Calculations on Ti8GeSi7 in Pm with DFT (r2SCAN) yield a shear modulus of 102 GPa and a Young's modulus of 250 GPa. With r²SCAN+rVV10, we obtain for La24MnPdCu22Bi32 in I-4 a formation energy of -0.78 eV/atom. Calculations on the (010) facet of Zr5Ir3Au7 in Cm with DFT (r2SCAN) yield a surface energy of 1.43 J/m2. Calculations on Hf2NbOs4Ga in P4/mmm with DFT (r2SCAN) yield a bulk modulus of 253 GPa. Calculations on the (001) surface of Mn3Pd5CuPb in P4/mmm with DFT (r2SCAN) yield an adsorption energy of whole H2S in r2SCAN of -0.52 eV. Calculations on CsLa5Ge2Te4 in P-3m1 with DFT (r2SCAN) yield a bulk modulus of 40 GPa. With DFT (r2SCAN), we obtain for Sc2Rh3Bi2 in I4/mmm a formation energy of -0.66 eV/atom. Calculations on ε-cobalt monosilicide with DFT (r2SCAN) yield a volume of 10.5 Å³/atom.